Task: estimate the HSE06 on r2SCAN+rVV10 geometries result for Sr-doped polar orthorhombic HfO2 (Pca2₁) with Sr on 3.12% of cation sites and charge-compensating vacancies on 1.56% of O sites (biaxially strained (+2%) (111) film, single Hf31SrO63 SQS, coherent polarization reversal through the tetragonal structure) (remark: the tetragonal structure is no minimum here, so the path may pass by others).
Answer: theoretical band gap (at the transition state) 5.73 eV

Task: estimate the hybrid DFT (HSE06) result for wurtzite-structure AlN containing 16.7 at.% zinc and 16.7 at.% titanium relative to total cations (fully relaxed, single Al32Zn8Ti8N48 SQS) (remark: this method missed its lab check).
Answer: theoretical band gap (counting any defect levels) 2.61 eV

Q: What does HSE06 on r2SCAN+rVV10 geometries give for wurtzite-structure AlN containing 25 at.% zinc and 12.5 at.% tantalum relative to total cations (fully relaxed, single Al30Zn12Ta6N48 SQS) (remark: this method missed its lab check)?
A: The theoretical band gap (counting any defect levels) is 2.30 eV.

Task: estimate the r2SCAN+rVV10 result for wurtzite-structure AlN containing 25 at.% zinc and 8.33 at.% tungsten relative to total cations (fully relaxed, single Al32Zn12W4N48 SQS) (remark: the same calculation in HSE06 missed its lab check).
Answer: theoretical band gap (counting any defect levels) 0.35 eV

Task: estimate the hybrid DFT (HSE06) result for wurtzite AlN with Zn on 8.33% of the cation sites and V on 4.17% of the cation sites (stress-free, one quasi-random Al42Zn4V2N48 cell) (remark: this method missed its lab check).
Answer: theoretical band gap (counting any defect levels) 2.89 eV

Q: What does HSE06 on r2SCAN+rVV10 geometries give for lanthanum-doped wurtzite GaN (8.33% of cation sites) ((0001) film, biaxial strain ε = -3%, one quasi-random cation arrangement in a Ga44La4N48 cell) (remark: this method missed its lab check)?
A: The theoretical band gap (counting any defect levels) is 2.90 eV.

Task: estimate the HSE06 on r2SCAN+rVV10 geometries result for BaTiO3 with the perovskite structure (coherent (001) epilayer on SrRuO3 substrate, SG P4mm) (remark: not checked against measurements).
Answer: theoretical band gap 3.39 eV

Q: What does hybrid DFT (HSE06) give for wurtzite-structure GaN containing 12.5 at.% calcium and 12.5 at.% silicon relative to total cations (fully relaxed, single Ga36Ca6Si6N48 SQS) (remark: this method missed its lab check)?
A: The theoretical band gap (counting any defect levels) is 2.57 eV.

Q: What does r2SCAN+rVV10 give for the 180° domain wall on (100) in polar orthorhombic (Pca21) HfO2 (with the tetragonal pattern reversed and the polar layers shifted by half a cell) (remark: not checked against measurements)?
A: The theoretical band gap (of a single domain, on the supercell's k-mesh) is 4.97 eV, the theoretical band gap (with the walls, on the supercell's k-mesh) is 4.84 eV, the valence band edge relative to a single domain's is -0.01 eV and the conduction band edge relative to a single domain's is -0.15 eV.

Task: estimate the DFT (r2SCAN) result for Al/Ta co-substituted HfO2 (monoclinic, P21/c) with cation fractions of 3.12% and 3.12%, respectively (fully relaxed, single Hf30AlTaO64 SQS) (remark: not checked against measurements).
Answer: theoretical band gap (counting any defect levels) 4.10 eV

Task: estimate the G0W0@PBEsol on r2SCAN+rVV10 geometries result for perovskite BaSnO3 ((111) film at 0% biaxial strain, space group Pm-3m) (remark: not checked against measurements).
Answer: theoretical band gap 2.70 eV

Q: What does r2SCAN+rVV10 give for the 180° domain wall on (010) in polar orthorhombic (Pca21) Hf0.5Zr0.5O2 (with the tetragonal pattern reversed and the polar layers shifted by half a cell, cations ordered in planes that alternate along c, at +2% biaxial strain across the polar axis) (remark: not checked against measurements)?
A: The theoretical band gap (of a single domain, on the supercell's k-mesh) is 4.49 eV, the theoretical band gap (with the walls, on the supercell's k-mesh) is 4.23 eV, the valence band edge relative to a single domain's is 0.11 eV and the conduction band edge relative to a single domain's is -0.15 eV.